Computed values

DFT-r2SCAN run on Sb at the Σ17 (530)[001] STGB in bcc Mo, Mo substitutional site, 3.0 Å off the boundary plane, 1 solute/0.87 nm² (remark: this method missed its lab check) finished: segregation energy from a substitutional site in bulk Mo (negative if bound) = -0.57 eV